The (10-10) surface of Au2 Cu1 Sr1 (R-3m, no. 166) (d_slab = 10.2 Å) was studied in DFT (r2SCAN), where its surface energy equals 1.0 J/m².
The (110) surface of Al4 Co1 Ir5 (P4/mmm, no. 123) (d_slab = 6.3 Å) was studied in PET-OMat-S (machine-learned potential), where its surface energy equals 2.0 J/m².
Within DFT (r2SCAN), the (100) surface of Au2 Ba1 Sn2 (P4/nmm, no. 129) (d_slab = 9.5 Å) is found to have a surface energy of 0.6 J/m².
Within DFT-PBEsol, the (101) surface of Zr4NiBi2 (I4/mcm) (6.9 Å film) is found to have a surface energy of 1.6 J/m².
Within DFT-PBEsol, the (11-20) surface of Rb2LiRhBr6 (P-3m1) (14.5 Å film) is found to have a surface energy of 0.1 J/m².
The (11-20) surface of Co1 Cu1 P2 Sr2 (P-6m2, no. 187) (d_slab = 5.9 Å) was studied in DFT (r2SCAN), where its surface energy equals 1.0 J/m².
The (010) surface of MnP-type tungsten phosphide (d_slab = 4.8 Å) was studied in hybrid DFT (HSE06) (remark: doubtful: it includes the strain energy of another functional's geometry), where its surface energy equals 2.2 J/m².
Within DFT (r2SCAN), the (001) surface of Al2 Hf1 Pd8 (Immm, no. 71) (d_slab = 12.2 Å) is found to have a surface energy of 1.6 J/m².
The (001) surface of WRh2 (I41/amd) (5.7 Å film) was studied in DFT (r2SCAN), where its surface energy equals 3.5 J/m².
The (010) surface of tellurium dioxide (Fdd2, no. 43) (d_slab = 7.9 Å) was studied in DFT-PBEsol, where its surface energy equals 0.5 J/m².
Within DFT (r2SCAN), the (100) surface of Al3 Co1 Ru2 (P4/nmm, no. 129) (d_slab = 6.2 Å) (remark: doubtful: it includes the strain energy of another functional's geometry) is found to have a surface energy of 2.4 J/m².
The (11-20) surface of Ti3Ru4Zn (R-3m) (8.6 Å film) was studied in hybrid DFT (HSE06) (remark: doubtful: it includes the strain energy of another functional's geometry), where its surface energy equals 2.6 J/m².
The (110) surface of Nb1 Pd1 Si1 (Pnma, no. 62) (d_slab = 9.7 Å) was studied in DFT-PBEsol, where its surface energy equals 2.5 J/m².
Within rMS-RPBEl, the (11-20) surface of C1 Y3 (R-3m, no. 166) (d_slab = 7.1 Å) (remark: doubtful: it includes the strain energy of another functional's geometry) is found to have a surface energy of 1.1 J/m².
Within r2SCAN+SOC, the (100) surface of Al1 Ga2 Ru3 (Cmmm, no. 65) (d_slab = 4.2 Å) (remark: doubtful: it includes the strain energy of another functional's geometry) is found to have a surface energy of 2.2 J/m².
Within hybrid DFT (HSE06), the (010) surface of Ge2 Ni2 Pd4 Si1 (Amm2, no. 38) (d_slab = 21.7 Å) (remark: doubtful: it includes the strain energy of another functional's geometry) is found to have a surface energy of 1.7 J/m².
Within hybrid DFT (HSE06), the (100) surface of Al1 Ir1 Ni1 Y2 (Imm2, no. 44) (d_slab = 4.1 Å) (remark: doubtful: it includes the strain energy of another functional's geometry) is found to have a surface energy of 1.4 J/m².
Within DFT (r2SCAN), the (010) surface of Cu5 Ir1 Zr6 (Cmmm, no. 65) (d_slab = 13.6 Å) (remark: doubtful: the cells may differ in a second way, such as a distortion that only some of them made, so their differences needn't come from the stated change) is found to have a surface energy of 1.7 J/m².
The (110) surface of Cs2 Ni1 Rh2 S4 (Fmmm, no. 69) (d_slab = 7.6 Å) was studied in MACE-MPA-0 (machine-learned potential), where its surface energy equals 0.7 J/m².
Within DFT (r2SCAN), the (010) surface of Mg1 Pd2 (Pnma, no. 62) (d_slab = 8.2 Å) is found to have a surface energy of 1.4 J/m².
Within DFT (r2SCAN), the (001) surface of LiYF4 (I41/a) (13.3 Å film) is found to have a surface energy of 0.8 J/m².
Within DFT (LDA), the (010) surface of C2 N1 Ti3 (Immm, no. 71) (d_slab = 4.3 Å) (remark: doubtful: it includes the strain energy of another functional's geometry) is found to have a surface energy of 2.1 J/m².
The (11-20) surface of Ni1 O6 Sr1 Te1 (P312, no. 149) (d_slab = 10.0 Å) was studied in PBEsol+U (remark: doubtful: it includes the strain energy of another functional's geometry), where its surface energy equals 1.4 J/m².
Within DFT (r2SCAN), the (10-10) surface of dihafnium nitride (P-3m1, no. 164) (d_slab = 13.9 Å) is found to have a surface energy of 2.8 J/m².